Simulation summary

Formula, Symmetry, Theory, Result, measured
CsTlRuO4, I-4, r²SCAN+rVV10, volume 28 Å3/atom, -
Mo2InAgO8, "C2, No. 5", r2SCAN, average Bader charge of Ag 0.82 e; average Bader charge of In 2.07 e; average Bader charge of Mo 2.79 e; average Bader charge of O -1.06 e, -
Lu3Cu3Ga8, Immm, r2SCAN, unscreened Drude ħω_p 3.21 eV; lowest principal unscreened plasma frequency 3.09 eV; energy of the lowest-lying plasmon 14.84 eV; total solar absorptance of an opaque surface 39 %; visible light transmission (VLT) through a 10 nm film 15 %; spectral width of the indefinite-permittivity range 0.00 eV, -
SnMn2AgSe4, "I-42m, No. 121", r²SCAN+rVV10, bulk modulus B 50 GPa, -
GaCu2ErSr2O7, "Ima2, No. 46", r²SCAN+U, 4p-projected electron count per Ga site in the occupied bands 0.8; occupied Ga 4p band center relative to the valence band maximum -3.27 eV; 2p-projected electron count per O site in the occupied bands 5.1; occupied O 2p band center relative to the valence band maximum -2.53 eV, -
RhLa2SrO6, "P2_1/c, No. 14", r2SCAN, electron effective mass at 6° from the a axis 11 m_0; conduction-band effective mass along b 29 m_0; effective mass of electrons at an angle of 6° to the normal of the ab plane 33 m_0, -
Sn4AuPd3Y2, "P-4m2, No. 115", r2SCAN, C_abs/V of a small sphere in water (400–700 nm) 21 μm²/μm³; C_abs/V of a small sphere in water (700–1350 nm) 6.6 μm²/μm³, -
CuNiMn2N, "P4/mmm, No. 123", r2SCAN, magnitude of the Cu quadrupole coupling constant 3.36 MHz; frequency of the uppermost Cu NQR line 1.68 MHz; zz component of the N electric-field-gradient tensor in its principal axis system 1.11 ×10²¹ V/m²; nitrogen electric field gradient (EFG) asymmetry parameter 0.00; magnitude of the N quadrupole coupling constant 0.547 MHz; frequency of the uppermost N NQR line 0.411 MHz, -
BaSCl, "Immm, No. 71", r²SCAN+rVV10, DOS effective mass md* of the conduction band 2.6 m_0; conduction-band effective DOS at 300 K 1.1e+20 cm^-3; energy difference between the first and second conduction bands 0.29 eV; hole effective mass 2.5 m_0; hole density-of-states effective mass 4.9 m_0; NV (300 K) 2.7e+20 cm^-3, -
C3H10CdNO7P, "Cc, No. 9", r²SCAN+rVV10, avg. Bader vol. (N) 10.1 Å3; avg. Bader vol. (H) 3.4 Å3; avg. Bader vol. (Cd) 14.9 Å3; avg. Bader vol. (C) 7.6 Å3; avg. Bader vol. (P) 3.3 Å3; avg. Bader vol. (O) 16.2 Å3, -
PtTi2Ge2, "C2/m, No. 12", r2SCAN, "ε″ (interband, 3 eV) 15; ε″ (interband, 5 eV) 11", -
YAgHgCd, F-43m, r2SCAN, E_f -0.4 eV atom⁻¹, -
InMgSr, "P4/nmm, No. 129", r2SCAN, DOS at EF 0.56 per eV per atom, -
ReLiO4, "P-1, No. 2", r2SCAN, energy above the convex hull 0.0 meV atom⁻¹; atomization energy per atom 5.41 eV atom⁻¹; theoretical density 4.95 g/cm^3; ΔHf (incl. SOC) -1.986 eV atom⁻¹, "density 4.81 g/cm³; ReLiO4 (phase not stated): formation enthalpy -1060.4 kJ/mol, or -1.8317 eV/atom (298.15 K)"
AuSc2Si, "Amm2, No. 38", r2SCAN, "plasma energy ħω_p 2.93 eV; Fermi velocity vF (rms) 4.55 ×10⁵ m/s; ρλ 27.2 ×10⁻¹⁶ Ω m²; ħω_p,min 2.01 eV; maximum plasma energy ħω_p 4.17 eV; ρ × λ (best axis) 14.7 ×10⁻¹⁶ Ω m²", -
PaBaPO2, "P4mm, No. 99", r2SCAN, DOS effective mass md* of the conduction band 9.0 m_0; conduction-band effective DOS at 300 K 6.8e+20 cm^-3; energy difference between the first and second conduction bands 0.01 eV; hole effective mass 0.76 m_0; hole density-of-states effective mass 1.5 m_0; NV (300 K) 4.4e+19 cm^-3, -